[rev-vdW-DF2] Cu2ZnSnSTeSe2 (P1, no. 1): mixing energy relative to Cu2ZnSnSSe3 and Cu2ZnSnSTe3 in the P1 structure = 3.680 meV atom⁻¹